Relaxed structures from a DFT study of SiHCl3 adsorbed on bare Ta(110)

They can include metastable forms and reference structures, such as a clean host or a free molecule. Learned potentials proposed many of the starting structures, and made any amorphous part.

A slab (Cl3HSiTa64), relaxed in r2SCAN+rVV10 with the first 32 atoms held:
69
Lattice="11.4097 0 0 -3.8032 10.7572 0 0 0 28" pbc="T T F"
Ta 0.951 1.345 5
Ta 3.803 1.345 5
Ta 6.656 1.345 5
Ta 9.508 1.345 5
Ta 0 4.034 5
Ta 2.852 4.034 5
Ta 5.705 4.034 5
Ta 8.557 4.034 5
Ta -0.951 6.723 5
Ta 1.902 6.723 5
Ta 4.754 6.723 5
Ta 7.606 6.723 5
Ta -1.902 9.412 5
Ta 0.951 9.412 5
Ta 3.803 9.412 5
Ta 6.656 9.412 5
Ta 0 0 7.329
Ta 2.852 0 7.329
Ta 5.705 0 7.329
Ta 8.557 0 7.329
Ta -0.951 2.689 7.329
Ta 1.902 2.689 7.329
Ta 4.754 2.689 7.329
Ta 7.606 2.689 7.329
Ta -1.902 5.379 7.329
Ta 0.951 5.379 7.329
Ta 3.803 5.379 7.329
Ta 6.656 5.379 7.329
Ta -2.852 8.068 7.329
Ta 0 8.068 7.329
Ta 2.852 8.068 7.329
Ta 5.705 8.068 7.329
Ta 0.929 1.328 9.604
Ta 6.667 1.337 9.64
Ta 9.504 1.344 9.634
Ta 8.554 4.038 9.644
Ta 4.763 6.749 9.603
Ta 7.601 6.72 9.635
Ta -1.9 9.418 9.635
Ta 0.946 9.414 9.644
Ta 3.802 9.417 9.634
Ta 6.655 9.413 9.631
Ta 3.813 1.346 9.65
Ta 0 4.044 9.7
Ta 2.841 4.043 9.671
Ta 5.706 4.024 9.651
Ta -0.975 6.74 9.653
Ta 1.892 6.719 9.7
Ta 5.75 0.016 11.895
Ta 11.395 0.015 11.894
Ta 1.818 2.537 11.858
Ta 7.607 2.641 11.895
Ta 6.681 5.362 11.887
Ta 3.92 5.51 11.858
Ta 9.389 5.455 11.901
Ta 5.685 8.077 11.894
Ta 8.513 8.098 11.886
Ta -0.112 8.155 11.9
Ta -0.927 10.74 11.886
Ta 4.819 10.711 11.867
Ta 4.745 2.695 11.954
Ta 10.418 2.663 11.963
Ta 2.861 8.116 11.963
Ta 1.045 5.312 12.056
H 6.143 1.707 12.965
Si 2.964 3.957 13.58
Cl -0.706 4.415 13.794
Cl 1.304 7.262 13.794
Cl 2.893 3.981 15.649

A slab (Cl3HSiTa64), relaxed in r2SCAN+rVV10 with the first 32 atoms held:
69
Lattice="11.4097 0 0 -3.8032 10.7572 0 0 0 28" pbc="T T F"
Ta 0.951 1.345 5
Ta 3.803 1.345 5
Ta 6.656 1.345 5
Ta 9.508 1.345 5
Ta 0 4.034 5
Ta 2.852 4.034 5
Ta 5.705 4.034 5
Ta 8.557 4.034 5
Ta -0.951 6.723 5
Ta 1.902 6.723 5
Ta 4.754 6.723 5
Ta 7.606 6.723 5
Ta -1.902 9.412 5
Ta 0.951 9.412 5
Ta 3.803 9.412 5
Ta 6.656 9.412 5
Ta 0 0 7.329
Ta 2.852 0 7.329
Ta 5.705 0 7.329
Ta 8.557 0 7.329
Ta -0.951 2.689 7.329
Ta 1.902 2.689 7.329
Ta 4.754 2.689 7.329
Ta 7.606 2.689 7.329
Ta -1.902 5.379 7.329
Ta 0.951 5.379 7.329
Ta 3.803 5.379 7.329
Ta 6.656 5.379 7.329
Ta -2.852 8.068 7.329
Ta 0 8.068 7.329
Ta 2.852 8.068 7.329
Ta 5.705 8.068 7.329
Ta 0.968 1.358 9.626
Ta 0.001 4.035 9.626
Ta 2.857 4.032 9.627
Ta 5.712 4.028 9.63
Ta 8.565 4.042 9.633
Ta -0.934 6.718 9.648
Ta 1.903 6.722 9.619
Ta 4.747 6.701 9.612
Ta 0.948 9.402 9.623
Ta 3.815 1.34 9.656
Ta 6.66 1.347 9.69
Ta 9.506 1.34 9.663
Ta 7.617 6.727 9.698
Ta -1.909 9.401 9.659
Ta 3.812 9.414 9.655
Ta 6.666 9.399 9.661
Ta 0.107 0.125 11.924
Ta -0.944 2.726 11.865
Ta 1.937 2.693 11.916
Ta 4.739 2.736 11.871
Ta 7.637 2.734 11.926
Ta -1.822 5.343 11.916
Ta 3.791 5.346 11.892
Ta 0.978 5.359 11.865
Ta 0.057 8.039 11.873
Ta 5.604 7.958 11.861
Ta 2.826 8.058 11.86
Ta -0.887 10.692 11.877
Ta 1.855 10.702 11.932
Ta 6.645 5.323 11.963
Ta -2.873 8.137 12.027
Ta 4.828 10.705 12.004
H 0.471 1.796 12.986
Si 6.611 9.437 13.631
Cl 7.056 1.062 13.752
Cl 8.158 6.233 13.795
Cl 6.579 9.318 15.697

A slab (Cl3HSiTa64), relaxed in r2SCAN+rVV10 with the first 32 atoms held:
69
Lattice="11.4097 0 0 -3.8032 10.7572 0 0 0 28" pbc="T T F"
Ta 0.951 1.345 5
Ta 3.803 1.345 5
Ta 6.656 1.345 5
Ta 9.508 1.345 5
Ta 0 4.034 5
Ta 2.852 4.034 5
Ta 5.705 4.034 5
Ta 8.557 4.034 5
Ta -0.951 6.723 5
Ta 1.902 6.723 5
Ta 4.754 6.723 5
Ta 7.606 6.723 5
Ta -1.902 9.412 5
Ta 0.951 9.412 5
Ta 3.803 9.412 5
Ta 6.656 9.412 5
Ta 0 0 7.329
Ta 2.852 0 7.329
Ta 5.705 0 7.329
Ta 8.557 0 7.329
Ta -0.951 2.689 7.329
Ta 1.902 2.689 7.329
Ta 4.754 2.689 7.329
Ta 7.606 2.689 7.329
Ta -1.902 5.379 7.329
Ta 0.951 5.379 7.329
Ta 3.803 5.379 7.329
Ta 6.656 5.379 7.329
Ta -2.852 8.068 7.329
Ta 0 8.068 7.329
Ta 2.852 8.068 7.329
Ta 5.705 8.068 7.329
Ta 3.791 1.324 9.626
Ta 6.663 1.348 9.645
Ta 0.941 1.352 9.615
Ta -0.003 4.025 9.631
Ta 5.715 4.02 9.646
Ta -0.936 6.715 9.646
Ta -1.896 9.421 9.613
Ta 0.961 9.406 9.64
Ta 3.815 9.417 9.633
Ta 6.657 9.413 9.624
Ta 9.51 1.343 9.656
Ta 2.855 4.036 9.659
Ta 8.564 4.023 9.656
Ta 1.911 6.717 9.695
Ta 4.763 6.706 9.663
Ta 7.626 6.731 9.668
Ta 0.008 8.083 11.835
Ta 5.686 8.109 11.84
Ta 11.405 0.005 11.854
Ta 4.656 2.537 11.92
Ta -0.947 2.699 11.91
Ta 1.854 2.68 11.862
Ta 7.563 2.703 11.949
Ta -1.824 5.339 11.913
Ta 0.915 5.309 11.95
Ta 2.909 8.106 11.948
Ta -2.769 8.18 11.95
Ta -0.983 10.725 11.922
Ta 1.981 10.701 11.867
Ta 4.771 10.749 11.895
Ta 3.905 5.298 12.016
Ta 6.72 5.427 11.965
H 3.199 1.655 12.978
Si 5.675 3.953 13.686
Cl 2.317 6.424 13.766
Cl 8.131 6.537 13.772
Cl 5.742 3.98 15.751

A slab (Cl3HSiTa64), relaxed in r2SCAN+rVV10 with the first 32 atoms held:
69
Lattice="11.4097 0 0 -3.8032 10.7572 0 0 0 28" pbc="T T F"
Ta 0.951 1.345 5
Ta 3.803 1.345 5
Ta 6.656 1.345 5
Ta 9.508 1.345 5
Ta 0 4.034 5
Ta 2.852 4.034 5
Ta 5.705 4.034 5
Ta 8.557 4.034 5
Ta -0.951 6.723 5
Ta 1.902 6.723 5
Ta 4.754 6.723 5
Ta 7.606 6.723 5
Ta -1.902 9.412 5
Ta 0.951 9.412 5
Ta 3.803 9.412 5
Ta 6.656 9.412 5
Ta 0 0 7.329
Ta 2.852 0 7.329
Ta 5.705 0 7.329
Ta 8.557 0 7.329
Ta -0.951 2.689 7.329
Ta 1.902 2.689 7.329
Ta 4.754 2.689 7.329
Ta 7.606 2.689 7.329
Ta -1.902 5.379 7.329
Ta 0.951 5.379 7.329
Ta 3.803 5.379 7.329
Ta 6.656 5.379 7.329
Ta -2.852 8.068 7.329
Ta 0 8.068 7.329
Ta 2.852 8.068 7.329
Ta 5.705 8.068 7.329
Ta 0.974 1.361 9.583
Ta 3.801 1.35 9.635
Ta 6.639 1.363 9.622
Ta -0.001 4.029 9.641
Ta 2.855 4.032 9.627
Ta 5.702 4.035 9.626
Ta 8.554 4.029 9.635
Ta -0.942 6.7 9.633
Ta 1.907 6.716 9.633
Ta 4.744 6.722 9.627
Ta 9.498 1.34 9.651
Ta 7.621 6.728 9.653
Ta -1.9 9.4 9.709
Ta 0.947 9.412 9.672
Ta 3.793 9.426 9.702
Ta 6.652 9.409 9.681
Ta 0.095 0.194 11.823
Ta 5.651 0.117 11.89
Ta 1.894 2.69 11.885
Ta 4.713 2.714 11.886
Ta 7.548 2.708 11.872
Ta 10.39 2.709 11.896
Ta -1.825 5.319 11.86
Ta 6.713 5.342 11.888
Ta 1.019 5.359 11.89
Ta 3.813 5.353 11.882
Ta 0.036 7.945 11.891
Ta 5.659 7.938 11.91
Ta 2.898 0.032 11.98
Ta 8.586 0.033 12.012
Ta 2.803 8.02 11.966
Ta 8.479 8.051 12.05
H 7.035 6.971 12.99
Si 6.635 9.572 13.579
Cl -1.173 9.051 13.806
Cl 3.07 9.746 13.786
Cl 6.652 9.392 15.641

A slab (Cl3HSiTa64), relaxed in r2SCAN+rVV10 with the first 32 atoms held:
69
Lattice="11.4097 0 0 -3.8032 10.7572 0 0 0 28" pbc="T T F"
Ta 0.951 1.345 5
Ta 3.803 1.345 5
Ta 6.656 1.345 5
Ta 9.508 1.345 5
Ta 0 4.034 5
Ta 2.852 4.034 5
Ta 5.705 4.034 5
Ta 8.557 4.034 5
Ta -0.951 6.723 5
Ta 1.902 6.723 5
Ta 4.754 6.723 5
Ta 7.606 6.723 5
Ta -1.902 9.412 5
Ta 0.951 9.412 5
Ta 3.803 9.412 5
Ta 6.656 9.412 5
Ta 0 0 7.329
Ta 2.852 0 7.329
Ta 5.705 0 7.329
Ta 8.557 0 7.329
Ta -0.951 2.689 7.329
Ta 1.902 2.689 7.329
Ta 4.754 2.689 7.329
Ta 7.606 2.689 7.329
Ta -1.902 5.379 7.329
Ta 0.951 5.379 7.329
Ta 3.803 5.379 7.329
Ta 6.656 5.379 7.329
Ta -2.852 8.068 7.329
Ta 0 8.068 7.329
Ta 2.852 8.068 7.329
Ta 5.705 8.068 7.329
Ta 0.959 1.338 9.609
Ta 9.514 1.371 9.624
Ta -0.006 4.026 9.613
Ta 2.86 4.024 9.62
Ta 5.701 4.026 9.633
Ta 8.544 4.045 9.645
Ta -0.956 6.727 9.647
Ta -1.893 9.416 9.631
Ta 3.797 9.427 9.645
Ta 3.805 1.338 9.659
Ta 6.648 1.345 9.652
Ta 1.896 6.705 9.666
Ta 4.758 6.734 9.676
Ta 7.603 6.73 9.694
Ta 0.954 9.411 9.653
Ta 6.651 9.414 9.652
Ta 1.922 2.663 11.822
Ta 0.056 0.005 11.854
Ta 8.652 0.161 11.921
Ta -0.93 2.73 11.921
Ta 4.755 2.69 11.902
Ta 7.542 2.747 11.878
Ta 0.866 5.262 11.948
Ta 3.827 5.301 11.892
Ta 6.607 5.339 11.944
Ta -1.887 5.364 11.865
Ta -2.809 8.123 11.947
Ta -0.062 8.102 11.873
Ta -0.948 10.736 11.913
Ta 2.805 8.006 11.96
Ta 5.61 8.178 12.001
Ta 1.93 10.733 11.959
H 10.12 1.031 12.969
Si 3.791 9.523 13.681
Cl 2.262 6.305 13.764
Cl 7.155 7.042 13.763
Cl 3.793 9.454 15.746

A slab (Cl3HSiTa64), relaxed in r2SCAN+rVV10 with the first 32 atoms held:
69
Lattice="11.4097 0 0 -3.8032 10.7572 0 0 0 28" pbc="T T F"
Ta 0.951 1.345 5
Ta 3.803 1.345 5
Ta 6.656 1.345 5
Ta 9.508 1.345 5
Ta 0 4.034 5
Ta 2.852 4.034 5
Ta 5.705 4.034 5
Ta 8.557 4.034 5
Ta -0.951 6.723 5
Ta 1.902 6.723 5
Ta 4.754 6.723 5
Ta 7.606 6.723 5
Ta -1.902 9.412 5
Ta 0.951 9.412 5
Ta 3.803 9.412 5
Ta 6.656 9.412 5
Ta 0 0 7.329
Ta 2.852 0 7.329
Ta 5.705 0 7.329
Ta 8.557 0 7.329
Ta -0.951 2.689 7.329
Ta 1.902 2.689 7.329
Ta 4.754 2.689 7.329
Ta 7.606 2.689 7.329
Ta -1.902 5.379 7.329
Ta 0.951 5.379 7.329
Ta 3.803 5.379 7.329
Ta 6.656 5.379 7.329
Ta -2.852 8.068 7.329
Ta 0 8.068 7.329
Ta 2.852 8.068 7.329
Ta 5.705 8.068 7.329
Ta 0.938 1.325 9.601
Ta 6.678 1.338 9.635
Ta 9.513 1.349 9.629
Ta 8.552 4.04 9.644
Ta -0.965 6.741 9.633
Ta 4.764 6.743 9.625
Ta 7.604 6.727 9.641
Ta -1.903 9.418 9.628
Ta 0.958 9.405 9.648
Ta 3.81 9.411 9.649
Ta 6.654 9.415 9.625
Ta 3.813 1.347 9.7
Ta -0.003 4.042 9.698
Ta 2.848 4.033 9.666
Ta 5.7 4.023 9.661
Ta 1.894 6.712 9.664
Ta 1.801 2.553 11.818
Ta 7.64 2.644 11.84
Ta -0.06 8.074 11.84
Ta 6.686 5.355 11.876
Ta 3.898 5.524 11.922
Ta 9.443 5.466 11.911
Ta 2.798 8.094 11.877
Ta 5.708 8.079 11.922
Ta 8.53 8.118 11.879
Ta 2.014 10.724 11.906
Ta 4.81 10.747 11.889
Ta 7.589 10.739 11.893
Ta 4.733 2.744 12.023
Ta 10.411 2.673 11.977
Ta 1.008 5.382 12.024
Ta -0.958 10.701 11.969
H 5.36 6.396 12.995
Si 2.831 4.021 13.586
Cl 4.391 0.833 13.791
Cl -0.682 4.418 13.802
Cl 2.697 3.804 15.643

A slab (Cl3HSiTa64), relaxed in r2SCAN+rVV10 with the first 32 atoms held:
69
Lattice="11.4097 0 0 -3.8032 10.7572 0 0 0 28" pbc="T T F"
Ta 0.951 1.345 5
Ta 3.803 1.345 5
Ta 6.656 1.345 5
Ta 9.508 1.345 5
Ta 0 4.034 5
Ta 2.852 4.034 5
Ta 5.705 4.034 5
Ta 8.557 4.034 5
Ta -0.951 6.723 5
Ta 1.902 6.723 5
Ta 4.754 6.723 5
Ta 7.606 6.723 5
Ta -1.902 9.412 5
Ta 0.951 9.412 5
Ta 3.803 9.412 5
Ta 6.656 9.412 5
Ta 0 0 7.329
Ta 2.852 0 7.329
Ta 5.705 0 7.329
Ta 8.557 0 7.329
Ta -0.951 2.689 7.329
Ta 1.902 2.689 7.329
Ta 4.754 2.689 7.329
Ta 7.606 2.689 7.329
Ta -1.902 5.379 7.329
Ta 0.951 5.379 7.329
Ta 3.803 5.379 7.329
Ta 6.656 5.379 7.329
Ta -2.852 8.068 7.329
Ta 0 8.068 7.329
Ta 2.852 8.068 7.329
Ta 5.705 8.068 7.329
Ta 9.511 1.347 9.643
Ta -0.001 4.03 9.643
Ta 2.855 4.034 9.645
Ta 5.709 4.034 9.639
Ta 8.556 4.035 9.635
Ta 4.75 6.726 9.649
Ta 7.608 6.719 9.639
Ta 6.657 9.411 9.645
Ta 0.957 1.34 9.655
Ta 3.805 1.336 9.664
Ta 6.652 1.343 9.653
Ta -0.951 6.727 9.653
Ta 1.895 6.728 9.653
Ta -1.893 9.414 9.664
Ta 0.944 9.417 9.681
Ta 3.796 9.418 9.653
Ta 8.576 0.007 11.877
Ta 11.377 0.005 11.883
Ta 1.886 2.719 11.883
Ta 4.759 2.699 11.866
Ta 7.611 2.69 11.872
Ta 10.451 2.695 11.893
Ta -1.9 5.374 11.872
Ta 0.951 5.358 11.877
Ta 3.814 5.372 11.891
Ta 6.663 5.374 11.883
Ta 2.887 8.044 11.87
Ta 5.715 8.06 11.891
Ta 8.55 8.06 11.866
Ta 2.819 0.024 11.965
Ta 5.709 0.009 11.958
Ta -0.007 8.062 11.957
Cl 2.569 0.2 14.9
Cl 0.136 7.93 14.904
Cl 2.076 10.676 14.902
Si 0.337 9.847 15.585
H 0.339 9.847 17.052

A slab (Cl3HSiTa64), relaxed in rev-vdW-DF2 with the first 32 atoms held:
69
Lattice="11.4314 0 0 -3.8105 10.7776 0 0 0 28.0532" pbc="T T F"
Ta 0.953 1.348 5.01
Ta 3.81 1.348 5.01
Ta 6.669 1.348 5.01
Ta 9.526 1.348 5.01
Ta 0 4.042 5.01
Ta 2.857 4.042 5.01
Ta 5.716 4.042 5.01
Ta 8.573 4.042 5.01
Ta -0.953 6.736 5.01
Ta 1.906 6.736 5.01
Ta 4.763 6.736 5.01
Ta 7.621 6.736 5.01
Ta -1.906 9.43 5.01
Ta 0.953 9.43 5.01
Ta 3.81 9.43 5.01
Ta 6.669 9.43 5.01
Ta 0 0 7.343
Ta 2.857 0 7.343
Ta 5.716 0 7.343
Ta 8.573 0 7.343
Ta -0.953 2.694 7.343
Ta 1.906 2.694 7.343
Ta 4.763 2.694 7.343
Ta 7.621 2.694 7.343
Ta -1.906 5.389 7.343
Ta 0.953 5.389 7.343
Ta 3.81 5.389 7.343
Ta 6.669 5.389 7.343
Ta -2.857 8.083 7.343
Ta 0 8.083 7.343
Ta 2.857 8.083 7.343
Ta 5.716 8.083 7.343
Ta 0.956 1.345 9.669
Ta 3.813 1.344 9.673
Ta 6.665 1.344 9.671
Ta 9.527 1.348 9.664
Ta 0 4.041 9.664
Ta 2.859 4.042 9.666
Ta 5.717 4.042 9.664
Ta 8.573 4.042 9.659
Ta -0.95 6.74 9.671
Ta 1.903 6.738 9.671
Ta 4.76 6.738 9.669
Ta 7.621 6.735 9.665
Ta -1.901 9.429 9.673
Ta 0.951 9.431 9.685
Ta 3.808 9.432 9.671
Ta 6.668 9.43 9.666
Ta 2.835 0.016 11.903
Ta 5.711 -0.001 11.942
Ta 8.59 0.003 11.898
Ta 11.416 0.003 11.903
Ta 1.898 2.708 11.903
Ta 4.763 2.704 11.897
Ta 7.622 2.693 11.891
Ta 10.477 2.696 11.907
Ta -1.903 5.388 11.891
Ta 0.955 5.373 11.898
Ta 3.816 5.384 11.908
Ta 6.672 5.386 11.904
Ta -0.001 8.088 11.94
Ta 2.881 8.067 11.892
Ta 5.723 8.079 11.908
Ta 8.564 8.08 11.897
Cl 2.09 10.692 15.049
Cl 0.147 7.938 15.056
Cl 2.598 0.183 15.524
Si 0.426 9.805 15.887
H 0.647 9.653 17.338

A slab (Cl3HSiTa64), relaxed in vdW-DF2 with the first 32 atoms held:
69
Lattice="11.7143 0 0 -3.9048 11.0444 0 0 0 28.7476" pbc="T T F"
Ta 0.976 1.381 5.134
Ta 3.905 1.381 5.134
Ta 6.834 1.381 5.134
Ta 9.762 1.381 5.134
Ta 0 4.142 5.134
Ta 2.928 4.142 5.134
Ta 5.857 4.142 5.134
Ta 8.786 4.142 5.134
Ta -0.976 6.902 5.134
Ta 1.953 6.902 5.134
Ta 4.881 6.902 5.134
Ta 7.809 6.902 5.134
Ta -1.953 9.663 5.134
Ta 0.976 9.663 5.134
Ta 3.905 9.663 5.134
Ta 6.834 9.663 5.134
Ta 0 0 7.525
Ta 2.928 0 7.525
Ta 5.857 0 7.525
Ta 8.786 0 7.525
Ta -0.976 2.761 7.525
Ta 1.953 2.761 7.525
Ta 4.881 2.761 7.525
Ta 7.809 2.761 7.525
Ta -1.953 5.523 7.525
Ta 0.976 5.523 7.525
Ta 3.905 5.523 7.525
Ta 6.834 5.523 7.525
Ta -2.928 8.283 7.525
Ta 0 8.283 7.525
Ta 2.928 8.283 7.525
Ta 5.857 8.283 7.525
Ta 0.976 1.381 9.907
Ta 3.905 1.38 9.908
Ta 6.833 1.38 9.907
Ta 9.762 1.381 9.906
Ta 0 4.141 9.906
Ta 2.929 4.142 9.906
Ta 5.857 4.142 9.906
Ta 8.786 4.142 9.905
Ta -0.976 6.903 9.907
Ta 1.953 6.902 9.907
Ta 4.881 6.903 9.907
Ta 7.809 6.902 9.906
Ta -1.952 9.664 9.908
Ta 0.976 9.664 9.909
Ta 3.905 9.664 9.907
Ta 6.833 9.664 9.906
Ta 2.924 0.004 12.19
Ta 5.859 0.001 12.192
Ta 8.79 0.001 12.192
Ta 11.709 0.001 12.193
Ta -0.976 2.761 12.195
Ta 1.95 2.766 12.193
Ta 4.881 2.764 12.19
Ta 7.811 2.761 12.191
Ta -1.952 5.521 12.191
Ta 0.977 5.518 12.192
Ta 3.905 5.522 12.195
Ta 6.834 5.522 12.193
Ta 0 8.282 12.192
Ta 2.935 8.279 12.19
Ta 5.858 8.283 12.195
Ta 8.783 8.282 12.19
Cl 2.671 0.182 16.229
Cl 0.178 8.159 16.204
Cl 2.13 10.92 16.202
Si 0.364 10.098 16.897
H 0.376 10.09 18.361

A slab (Cl3HSiTa64), relaxed in rev-vdW-DF2 with the first 32 atoms held:
69
Lattice="11.4314 0 0 -3.8105 10.7776 0 0 0 28.0532" pbc="T T F"
Ta 0.953 1.348 5.01
Ta 3.81 1.348 5.01
Ta 6.669 1.348 5.01
Ta 9.526 1.348 5.01
Ta 0 4.042 5.01
Ta 2.857 4.042 5.01
Ta 5.716 4.042 5.01
Ta 8.573 4.042 5.01
Ta -0.953 6.736 5.01
Ta 1.906 6.736 5.01
Ta 4.763 6.736 5.01
Ta 7.621 6.736 5.01
Ta -1.906 9.43 5.01
Ta 0.953 9.43 5.01
Ta 3.81 9.43 5.01
Ta 6.669 9.43 5.01
Ta 0 0 7.343
Ta 2.857 0 7.343
Ta 5.716 0 7.343
Ta 8.573 0 7.343
Ta -0.953 2.694 7.343
Ta 1.906 2.694 7.343
Ta 4.763 2.694 7.343
Ta 7.621 2.694 7.343
Ta -1.906 5.389 7.343
Ta 0.953 5.389 7.343
Ta 3.81 5.389 7.343
Ta 6.669 5.389 7.343
Ta -2.857 8.083 7.343
Ta 0 8.083 7.343
Ta 2.857 8.083 7.343
Ta 5.716 8.083 7.343
Ta 0.961 1.34 9.633
Ta 9.532 1.374 9.642
Ta -0.006 4.036 9.632
Ta 2.867 4.03 9.643
Ta 3.814 1.339 9.677
Ta 6.661 1.346 9.672
Ta 5.713 4.034 9.652
Ta 8.56 4.054 9.665
Ta -0.959 6.739 9.666
Ta 1.899 6.716 9.683
Ta 4.768 6.747 9.694
Ta 7.615 6.745 9.715
Ta -1.895 9.432 9.651
Ta 0.958 9.428 9.67
Ta 3.802 9.444 9.66
Ta 6.663 9.431 9.673
Ta 1.919 2.674 11.848
Ta 8.661 0.156 11.942
Ta -0.932 2.734 11.939
Ta 4.767 2.691 11.917
Ta 7.566 2.748 11.899
Ta 3.851 5.31 11.91
Ta -1.883 5.37 11.884
Ta -0.062 8.118 11.884
Ta -3.756 10.775 11.877
Ta -0.949 10.762 11.928
Ta 0.875 5.287 11.968
Ta 6.632 5.353 11.966
Ta 2.8 8.021 11.981
Ta -2.822 8.128 11.968
Ta 5.611 8.195 12.023
Ta 1.928 10.753 11.978
H 10.136 1.026 12.994
Si 3.781 9.544 13.717
Cl 2.326 6.284 13.798
Cl 7.129 7.081 13.803
Cl 3.787 9.47 15.798

A slab (Cl3HSiTa64), relaxed in vdW-DF2 with the first 32 atoms held:
69
Lattice="11.7143 0 0 -3.9048 11.0444 0 0 0 28.7476" pbc="T T F"
Ta 0.976 1.381 5.134
Ta 3.905 1.381 5.134
Ta 6.834 1.381 5.134
Ta 9.762 1.381 5.134
Ta 0 4.142 5.134
Ta 2.928 4.142 5.134
Ta 5.857 4.142 5.134
Ta 8.786 4.142 5.134
Ta -0.976 6.902 5.134
Ta 1.953 6.902 5.134
Ta 4.881 6.902 5.134
Ta 7.809 6.902 5.134
Ta -1.953 9.663 5.134
Ta 0.976 9.663 5.134
Ta 3.905 9.663 5.134
Ta 6.834 9.663 5.134
Ta 0 0 7.525
Ta 2.928 0 7.525
Ta 5.857 0 7.525
Ta 8.786 0 7.525
Ta -0.976 2.761 7.525
Ta 1.953 2.761 7.525
Ta 4.881 2.761 7.525
Ta 7.809 2.761 7.525
Ta -1.953 5.523 7.525
Ta 0.976 5.523 7.525
Ta 3.905 5.523 7.525
Ta 6.834 5.523 7.525
Ta -2.928 8.283 7.525
Ta 0 8.283 7.525
Ta 2.928 8.283 7.525
Ta 5.857 8.283 7.525
Ta 0.986 1.373 9.865
Ta 3.91 1.371 9.915
Ta 6.829 1.378 9.91
Ta 9.77 1.41 9.876
Ta -0.008 4.136 9.872
Ta 2.937 4.129 9.878
Ta 5.854 4.135 9.893
Ta 8.77 4.157 9.899
Ta -0.985 6.905 9.901
Ta 1.943 6.88 9.927
Ta 4.882 6.915 9.936
Ta -1.943 9.665 9.891
Ta 0.984 9.66 9.907
Ta 3.897 9.678 9.908
Ta 6.826 9.668 9.911
Ta 7.8 6.915 9.958
Ta 1.969 2.731 12.127
Ta 0.065 0.004 12.159
Ta 8.883 0.169 12.247
Ta -0.953 2.808 12.23
Ta 4.888 2.754 12.206
Ta 7.749 2.829 12.177
Ta 3.953 5.427 12.191
Ta -1.926 5.5 12.164
Ta -0.076 8.319 12.158
Ta -0.968 11.023 12.218
Ta 0.884 5.403 12.268
Ta 6.784 5.488 12.256
Ta 2.866 8.22 12.29
Ta -2.895 8.343 12.259
Ta 5.72 8.426 12.303
Ta 1.974 11.02 12.262
H 10.41 1.05 13.275
Si 3.847 9.81 14.03
Cl 2.39 6.4 14.174
Cl 7.275 7.276 14.165
Cl 3.844 9.759 16.148
